cubic Al3InP4 [P-43m, #215], Ir substitutional on In, an ordered alloy by DFT-r2SCAN => nearest-neighbour Ir–P distance, charge state +2 2.29 Å, iridium displacement from the lattice site in the +2 charge state 0.02 Å, nearest-neighbour Ir–P distance, charge state +1 2.31 Å, iridium displacement from the lattice site in the +1 charge state 0.07 Å
GaP, Ir substitutional on Ga by DD-RSH-CAM => nearest-neighbour Ir–P distance, charge state +2 2.26 Å, iridium displacement from the lattice site in the +2 charge state 0.07 Å, nearest-neighbour Ir–P distance, charge state +1 2.27 Å, iridium displacement from the lattice site in the +1 charge state 0.04 Å, nearest-neighbour Ir–P distance, charge state 0 2.26 Å, iridium displacement from the lattice site in the 0 charge state 0.21 Å
cubic AlP, Ir substitutional on Al by DFT-HSE06 => nearest-neighbour Ir–P distance, charge state -1 2.33 Å, iridium displacement from the lattice site in the -1 charge state 0.01 Å